{"compound": "Cd₄SSeTe₂", "space_group": "Pm", "system": "+2.4% biaxial strain in the (001) plane, other dimensions held", "method": "Stillinger-Weber (force field)", "ΔE vs. the undeformed cell [meV atom⁻¹]": 12.03, "average in-plane stress (tensile positive) [GPa]": 2.580}
{"compound": "AlGaB₂N₄", "space_group": "Cm", "system": "-3% uniaxial strain along [001]", "method": "MACE-MPA-0 (machine-learned potential)", "ΔE vs. the undeformed cell [meV atom⁻¹]": 9.069, "σ_uniaxial (tensile > 0) [GPa]": -11.48}
{"compound": "GeSSe", "system": "free-standing 2D crystal, +4% biaxial strain in its plane", "method": "GGA-PBE", "ΔE vs. the undeformed cell [meV atom⁻¹]": 30.87, "average in-plane stress σ2D (+ tensile, − compressive) [N/m]": 3.292}
{"compound": "NbZrCN", "space_group": "P4mm", "system": "-3% biaxial strain in the (001) plane", "method": "PET-OMAD-S (machine-learned potential)", "ΔE vs. the undeformed cell [meV atom⁻¹]": 44.02, "average in-plane stress (tensile positive) [GPa]": -22.24}
{"compound": "Ru-Co-Ga compound Ru₃Co₂Ga₅", "space_group": "R3̄m", "system": "+1.5% biaxial strain in the (0001) plane", "method": "SevenNet-0 (machine-learned potential)", "ΔE vs. the undeformed cell [meV atom⁻¹]": 4.919, "average in-plane stress (tensile positive) [GPa]": 3.826}
{"compound": "SnHfS₂Se₂", "space_group": "Pm", "system": "+2.4% biaxial strain in the (100) plane", "method": "PBE+D3(BJ)", "ΔE vs. the undeformed cell [meV atom⁻¹]": 8.610, "average in-plane stress (tensile positive) [GPa]": 2.330}
{"compound": "Sr-Hf compound SrHf₇", "space_group": "Pmm2", "system": "+1.5% biaxial strain in the (001) plane", "method": "SevenNet-0 (machine-learned potential)", "remark": "doubtful: it relaxed to a cell whose proportions differ from the given one's by over 8%", "ΔE vs. the undeformed cell [meV atom⁻¹]": 2.534, "average in-plane stress (tensile positive) [GPa]": 1.174}
{"compound": "MgCdW₂O₈ (magnesium cadmium tungsten oxide)", "space_group": "P2", "system": "+1.2% uniaxial strain along [001]", "method": "PET-MAD-S 1.6+D3(BJ) (machine-learned potential)", "ΔE vs. the undeformed cell [meV atom⁻¹]": 1.002, "σ_uniaxial (tensile > 0) [GPa]": 2.260}
{"compound": "NbTa5IrPt", "space_group": "Pmm2", "system": "+1% biaxial strain in the (100) plane", "method": "PET-MAD-S 1.6 (machine-learned potential)", "ΔE vs. the undeformed cell [meV atom⁻¹]": 3.565, "average in-plane stress (tensile positive) [GPa]": 3.397}
{"compound": "GaSb (gallium(III) antimonide)", "system": "+1.6% uniaxial strain along [001]", "method": "PET-OMat-S (machine-learned potential)", "ΔE vs. the undeformed cell [meV atom⁻¹]": 1.386, "σ_uniaxial (tensile > 0) [GPa]": 0.906}
{"compound": "Au-Ag-Sn compound AuAgSn₃", "space_group": "C2", "system": "+4.5% uniaxial strain along [100], other dimensions held", "method": "GGA-PBEsol", "remark": "doubtful", "ΔE vs. the undeformed cell [meV atom⁻¹]": 11.84}
{"compound": "Sb₂S₃ (diantimony trisulfide)", "system": "free-standing 2D crystal, +0.8% uniaxial strain along a shortest lattice vector", "method": "PET-OMAD-S (machine-learned potential)", "ΔE vs. the undeformed cell [meV atom⁻¹]": 0.291, "2D uniaxial stress σ (positive in tension) [N/m]": 0.423}
{"compound": "rhombohedral dibismuth triselenide", "system": "-1% biaxial strain in the (0001) plane", "method": "optB88-vdW", "ΔE vs. the undeformed cell [meV atom⁻¹]": 1.529, "average in-plane stress (tensile positive) [GPa]": -0.827}
{"compound": "TaNbO₅ (tantalum niobium oxide)", "space_group": "Pmn2₁", "system": "+2% uniaxial strain along [001]", "method": "GGA-PBE", "ΔE vs. the undeformed cell [meV atom⁻¹]": 3.495, "σ_uniaxial (tensile > 0) [GPa]": 4.040}
{"compound": "ordered Cd₀.₇₅Zn₀.₂₅Se", "space_group": "Cm", "system": "-1% biaxial strain in the (010) plane", "method": "Stillinger-Weber (force field)", "ΔE vs. the undeformed cell [meV atom⁻¹]": 1.866, "average in-plane stress (tensile positive) [GPa]": -1.139}
{"compound": "GeSi2N4", "space_group": "Pm", "system": "+2.4% biaxial strain in the (001) plane", "method": "PET-OMat-S (machine-learned potential)", "ΔE vs. the undeformed cell [meV atom⁻¹]": 15.48, "average in-plane stress (tensile positive) [GPa]": 8.938}
{"compound": "HfTiO4", "space_group": "C2/m", "system": "+2% biaxial strain in the (010) plane", "method": "r2SCAN+D3(BJ)-ATM", "ΔE vs. the undeformed cell [meV atom⁻¹]": 10.82, "average in-plane stress (tensile positive) [GPa]": 6.486}
{"compound": "Mn2Fe3Ni5", "space_group": "P2/m", "system": "-3% biaxial strain in the (001) plane", "method": "MEAM (force field)", "remark": "doubtful: it relaxed to a cell whose proportions differ from the given one's by over 8%", "ΔE vs. the undeformed cell [meV atom⁻¹]": 20.21, "average in-plane stress (tensile positive) [GPa]": -9.618}
{"compound": "MgZn₂O₃ (magnesium zinc oxide)", "space_group": "Cm", "system": "+2.4% biaxial strain in the (100) plane", "method": "MACE-MPA-0 (machine-learned potential)", "ΔE vs. the undeformed cell [meV atom⁻¹]": 7.430, "average in-plane stress (tensile positive) [GPa]": 3.968}
{"compound": "Sc₂InAlN₄ (scandium indium aluminum nitride)", "space_group": "I4̄m2", "system": "+0.8% biaxial strain in the (100) plane", "method": "GGA-PBEsol", "ΔE vs. the undeformed cell [meV atom⁻¹]": 1.594, "average in-plane stress (tensile positive) [GPa]": 3.039}
{"compound": "Ge8Se3Te5", "space_group": "Cm", "system": "+1.5% biaxial strain in the (001) plane", "method": "GGA-PBEsol", "ΔE vs. the undeformed cell [meV atom⁻¹]": 2.284, "average in-plane stress (tensile positive) [GPa]": 1.085}
{"compound": "Rh-Co-Pt compound RhCo₂Pt₃", "space_group": "P4/mmm", "system": "+1% uniaxial strain along [100], other dimensions held", "method": "MACE-MPA-0 (machine-learned potential)", "ΔE vs. the undeformed cell [meV atom⁻¹]": 1.760, "σ_uniaxial (tensile > 0) [GPa]": 3.934}
{"compound": "K₃As (tripotassium arsenide)", "space_group": "Fm3̄m", "system": "+2% biaxial strain in the (110) plane", "method": "DFT-LDA", "ΔE vs. the undeformed cell [meV atom⁻¹]": 3.001, "average in-plane stress (tensile positive) [GPa]": 0.765}
{"compound": "chalcopyrite SnBeAs₂", "space_group": "I4̄2d", "system": "-0.5% uniaxial strain along [110]", "method": "GGA-PBEsol", "ΔE vs. the undeformed cell [meV atom⁻¹]": 0.199, "σ_uniaxial (tensile > 0) [GPa]": -0.582}
{"compound": "VTiCN", "space_group": "P4/mmm", "system": "-1% uniaxial strain along [001]", "method": "PET-OMAD-S (machine-learned potential)", "ΔE vs. the undeformed cell [meV atom⁻¹]": 1.647, "σ_uniaxial (tensile > 0) [GPa]": -5.992}
{"compound": "hexagonal cadmium monosulfide", "system": "+1% biaxial strain in the (0001) plane", "method": "DFT-LDA", "ΔE vs. the undeformed cell [meV atom⁻¹]": 1.554, "average in-plane stress (tensile positive) [GPa]": 1.054}
{"compound": "HfZrNbN3", "space_group": "Imm2", "system": "+2.25% biaxial strain in the (100) plane, other dimensions held", "method": "GGA-PBE", "remark": "doubtful", "ΔE vs. the undeformed cell [meV atom⁻¹]": 21.80}
{"compound": "Y2GeSiO7", "space_group": "Cm", "system": "-1.5% uniaxial strain along [001]", "method": "GGA-PBE", "ΔE vs. the undeformed cell [meV atom⁻¹]": 1.127, "σ_uniaxial (tensile > 0) [GPa]": -1.621}
{"compound": "Hf₃S₄Se₂", "space_group": "P3̄m1", "system": "+1% biaxial strain in the (0001) plane", "method": "PBE+D3(BJ)", "ΔE vs. the undeformed cell [meV atom⁻¹]": 2.082, "average in-plane stress (tensile positive) [GPa]": 1.548}
{"compound": "NaLiNb₂O₆ (sodium lithium niobium oxide)", "space_group": "R3", "system": "+1.6% biaxial strain in the (11-20) plane, other dimensions held", "method": "GGA-PBE", "ΔE vs. the undeformed cell [meV atom⁻¹]": 3.526, "average in-plane stress (tensile positive) [GPa]": 3.032}
{"compound": "HfZr2Ni3", "space_group": "Amm2", "system": "+3.6% uniaxial strain along [100], other dimensions held", "method": "PET-OMat-S (machine-learned potential)", "ΔE vs. the undeformed cell [meV atom⁻¹]": 12.47, "σ_uniaxial (tensile > 0) [GPa]": 6.495}
{"compound": "Cu3Mn", "space_group": "Pmmm", "system": "-3% biaxial strain in the (001) plane", "method": "GGA-PBEsol", "remark": "doubtful", "ΔE vs. the undeformed cell [meV atom⁻¹]": 18.81}